DFT results

| crystal | system | functional | remark | interlayer binding energy per interface [meV Å⁻²] |
|---|---|---|---|---|
| 5-layer WS2 with stacking order AbA-CaC-AcA-BaB-AbA | stacking notation starts at the bottom, capitals mark anions | rev-vdW-DF2 | not checked against measurements; this method probably binds layers somewhat too strongly | 22.71 |